Computed values

| Crystal | Case | Method | Remark | Bond length averaged over the stretching bonds [angstrom] |
|---|---|---|---|---|
| otherwise H-terminated Si(111) | band of the symmetric Si-Cl stretch of Cl bonded to Si (mixed with the Si-Si stretch of SiH bonded to two Cl and Si; one mode per cell) at the reacting site after the step SiH2Cl2(g) → SiHCl2* + H* (at two neighbouring top atoms (bare Si and bare Si)), cell area 1.2 nm² | rev-vdW-DF2 | the product may have lower forms | 2.072 |